First-principles data

At the r²SCAN level, K$_4$BN$_2$Cl (Pm, no. 6) (no spin) shows a theoretical density of 2.03 g/cm³ and an E$_{coh}$ of 3.51 eV/atom.

According to optB86b-vdW, CuBi$_2$ (P-3m1, no. 164) (no spin) has a theoretical density of 9.96 g/cm³ and a density of states at the Fermi energy of 0.359 per eV per atom.

According to r2SCAN+rVV10, CaMnHf$_2$Se$_6$ (C2/m, no. 12) has a theoretical density of 5.98 g/cm³, an energy relative to competing phases of 37 meV/atom and an E$_{coh}$ of 5.07 eV/atom.

At the r²SCAN level, Zn4O2NF (Pc) shows a theoretical density of 5.45 g/cm³, an energy relative to competing phases of 22 meV/atom and an E$_{coh}$ of 3.46 eV/atom.